{"compound": "homogeneous gas reaction MoO₂Br₂ + HBr → MoO(OH)Br₃ (addition route)", "method": "PW6B95-D3(BJ)//ωB97X-D3(BJ)", "remark": "not checked against measurements; part of the path wasn't followed, so the barrier may be higher", "ΔH‡(298 K) relative to separated reactants on the singlet surface [kJ/mol]": 51.8}
{"compound": "pristine molybdenum (110) substrate", "system": "F atom (bonded to C; one of 3 alike) of intact adsorbed hexafluorobutadiene, surface coverage 0.89 nm⁻²", "method": "RPBE ΔSCF on r²SCAN+rVV10 geometries", "remark": "not checked against measurements; at best metastable, as a reacted form is lower", "ΔEB(F 1s) + Φ(adsorbate-free surface), relative to the average over 3 F bonded to C in gaseous C₄F₆ [eV]": -3.79}
{"compound": "aluminium nitride", "system": "cobalt on the aluminum site, q = +2", "method": "DFT-r2SCAN", "nearest-neighbor Co–N distance (3 N atoms) [Å]": 1.81, "Co–N bond-stretching stiffness for each of the 3 N atoms closest to Co [eV/Å²]": 11.3, "interatomic distance r(Co–N) to the 4th closest N atom [Å]": 1.82, "Co–N stretching force constant for the 4th nearest N atom [eV/Å²]": 10.6}
{"compound": "elemental silicon", "system": "complex of a substitutional sulfur dopant and a substitutional gallium dopant, charge 0, spin 1/2, about C3v symmetry, nucleus: Ga with 3 Si at 2.38 Å and 1 S at 2.59 Å, part of the defect, 4.0 Å from the atom with the most spin", "method": "DFT-HSE06", "remark": "probably depends on the cell's size; the isotropic part lacks core polarization", "⁶⁹Ga isotropic hyperfine coupling [MHz]": 6.97, "Ga-69 dipolar hyperfine constant A_dip (A∥ = A_iso + 2A_dip) [MHz]": 5.15}